- amorphous organosilicate dielectric (SiCOH) averaging 0.67 methyl groups per silicon atom (simulated as Si27C18O45H54), one Cl2 molecule: PBE0-D3(BJ) on r2SCAN+rVV10 geometries (remark: not checked against measurements; the glass is a bond-switching model; for the intact gas, which may also react with the glass; in some cells a lower path may be missing, or the top is approximate, as no saddle converged, or what the saddle joins is unconfirmed) overall permeation barrier along the optimal minimum-energy path (MEP) through the glass, referenced to the isolated gas species (5-cell median) 0.38 eV, energy barrier for diffusion along the easiest path through the glass (highest point minus lowest-energy site, median of 5 supercells) 0.79 eV
- OSG network (SiCOH) of composition Si30C10O55H30 with a third as many CH3 groups as silicon atoms, one N2 molecule, at one supercell's bottleneck, with a closest N–H contact of 2.44 Å and its centre 2.17 Å from the nearest atom of the empty host: r2SCAN+rVV10 (remark: not checked against measurements; the glass is a bond-switching model; what the saddle joins is unconfirmed; the barrier is only a lower bound for its path) permeation activation energy EP (maximum along the most favorable pathway through the glass, measured from the free gas) 0.40 eV, bottleneck energy of the easiest diffusion path through the glass, relative to the most stable site 0.66 eV, ZPE-corrected minus uncorrected permeation barrier 0.04 eV